We ran SG4 on substitutional silicon on the aluminum site in Zr5AlSn3 (No. 193) (1 out of 4) and found that its energy of substitution is -1.33 eV.